Computed values

RPBE gives the Σ11 (113)[1-10] symmetric tilt grain boundary in fcc Cu (pulled along its normal at 0 K with the lateral lattice held, 22-site bicrystal 2.5 Å across at its narrowest with boundaries 12 Å apart, 450 eV cutoff, strain counted from the clean bicrystal's length, tension positive) (remark: not fully relaxed) a σn at ε = 24% of 11.7 GPa and a σn at ε = 27% of 11.0 GPa.